monolayer WS2, etch step O3(g) → O (on 1 S) + O2 (near the surface, with no covalent bond to it) (O3 breaking its O-O bond), 1.39 nm² cell
functional: r2SCAN+rVV10
Bader charge of the reacting S atom at the transition state: -0.37 e